Calculated properties

compound; symmetry; case; method; calculated bandgap [eV]
Ti4GaC2Se; P-6m2; (11-20) surface, 7.8 Å film; rMS-RPBEl; 0.00